DFT results

crystal & case & functional & greatest force pulling the SO back [eV/Å] & rise of the SO at the greatest force [Å] & angle of its flight from the normal (as the SO comes clear) [degrees] & kinetic energy of its lateral motion (as the SO comes clear) [eV] & kinetic energy of its rotation and vibration (as the SO comes clear) [eV] & kinetic energy of the slab (as the SO comes clear) [eV] \\
\hline
monolayer of MoS2, then modified (added O: 0.7 per nm²) & recoil ejection of SO from the surface, one run with SO recoiling as a unit at an initial 4.398 eV along the outward normal, bound to the surface by 3 S–Mo bonds, its S starting 1.47 Å below the uppermost atom, 1.40 nm² supercell at 0 K & r2SCAN molecular dynamics & 4.67 & 0.620 & 13 & 0.01 & 0.22 & 0.48 \\